Computed values

Ba$_{2}$Bi$_{2}$O$_{5}$ in P2$_{1}$/c
functional: r2SCAN+rVV10
density: 7.79 g/cm³
energy above competing phases: -37 meV/atom
cohesive energy: 4.80 eV/atom

L10 MnGa
functional: revTPSS
density: 8.04 g/cm³
states at Fermi level: 0.42 per eV per atom

Nb$_{3}$GaC in Cmcm
functional: the RPA on formation and cohesion (on r2SCAN's orbitals)
cohesive energy by the RPA: 6.73 eV per atom
formation energy by the RPA: -0.59 eV per atom

Mn$_{5}$ZnGa$_{4}$ in P4/mmm
functional: r2SCAN meta-GGA
shear modulus: 58 GPa
Young's modulus: 144 GPa

ZrCo$_{6}$Ge$_{6}$ in P6/mmm
functional: r2SCAN meta-GGA
shear modulus: 110 GPa
Young's modulus: 276 GPa

Mn$_{2}$CoIn in Imm2
functional: r2SCAN meta-GGA
bulk modulus: 99 GPa

SiSe$_{2}$ in P2$_{1}$/c
functional: diffusion Monte Carlo on cohesion (with LDA's fixed nodes)
cohesive energy by diffusion Monte Carlo: 3.768 eV per atom
experiment: SiSe2 (phase not stated): cohesive energy = 3.61 eV per atom (heats of formation)

TiW$_{7}$ in P4/mmm, (312) facet
functional: r2SCAN meta-GGA
surface energy: 3.66 J/m²

La$_{2}$TiN$_{3}$ in C2/c
functional: PBEsol+DMFT at 600 K
magnetic ions' share of the states at the poorer edge of the gap by DMFT, taken as 0 if there is no gap or a wide band sets it: 0.00 %

Bi$_{12}$SnO$_{20}$ in I23, (110) facet
functional: r2SCAN meta-GGA
surface energy: 0.57 J/m²

P$_{4}$Se$_{5}$ in Pna2$_{1}$, (401) facet
functional: r2SCAN+D4
surface energy: 0.15 J/m²

orthorhombic perovskite TbFeO$_{3}$
functional: r2SCAN meta-GGA
shear modulus: 88 GPa
Young's modulus: 230 GPa